HSE06 predicts that IrRh2Co4 (space group C2/m) (remark: doubtful: it includes the strain energy of another functional's geometry) has an enthalpy of formation of -0.12 eV atom⁻¹. r2SCAN predicts that Sc2SiS (space group R-3m) has a volume of 19.2 Å³/atom. HISS gives In3Al2As3Sb2 (space group Imm2) an electron effective mass m* of 0.08 m₀. r2SCAN gives CaAgO2 (space group C2/m) an average distance d_avg from Ca to the 6 nearest atoms of 2.399 Å.